Calculated properties

We ran BEEF-vdW on DyCu₂Pb₂ [I4/mmm] (remark: doubtful) and found that its DOS within ~0.2 eV of E_F is 1.281 states/eV per atom.